| compound | space group | theory | electron drift mobility in the PV cell [cm2/V·s] | hole mobility in the cell [cm2/V·s] |
|---|---|---|---|---|
| Sr2Sn | Pnma | AMSET (on r2SCAN's bands) | 143.9 | 41.9 |